Calculated properties

1. Ba2AgO4 in I4/mmm, (001) surface, 6.4 Å film: optB86b-vdW WF 3.69 eV